According to SG4, CaBaAs<sub>2</sub> (#187) (-1% [1-100] uniaxial strain) has a volume of 30 Å³ per atom.

According to r²SCAN, CaKBN<sub>2</sub> (#119) has a hole mass (harmonic mean over directions) of 3.661 m_e.

According to r²SCAN, AlB2-type yttrium diboride (#191) has a density of states within about 0.4 eV of the Fermi level of 0.296 states/eV per atom, a Drude plasma energy (mean over directions) of 5.208 eV, a Drude plasma energy (in the basal plane) of 5.399 eV, a Drude plasma energy (along c) of 4.805 eV, a resistivity times mean free path, ρλ (mean over directions) of 12.23 10⁻¹⁶ Ω m² and a resistivity times mean free path, ρλ (in the basal plane) of 11.18 10⁻¹⁶ Ω m².

At the PET-OMat-S (machine-learned potential) level, Sc<sub>2</sub>AsSe (#194) shows a formation energy of -1.5 eV per atom.